First-principles data

triclinic Zn2Sn2P2BiSb in P1 | r2SCAN meta-GGA (remark: doubtful: the gap is so narrow that the bands may be inverted) | conduction-band effective mass 0.04 m₀
monoclinic Cs2KHSe2O8 in C2/m | r2SCAN meta-GGA | conduction-band effective mass 0.57 m₀
orthorhombic Cd2ZnS2Te in Imm2 | r2SCAN meta-GGA | conduction-band effective mass 0.13 m₀
monoclinic InAl2GaAs2Sb2 in Cm | PBEsol+D3(BJ) | conduction-band effective mass 0.06 m₀